Simulation summary

Ba1 H1 N1 Sr1 [R3m] was studied in r2SCAN+rVV10, where its net magnetization equals 0.0 μ_B/atom.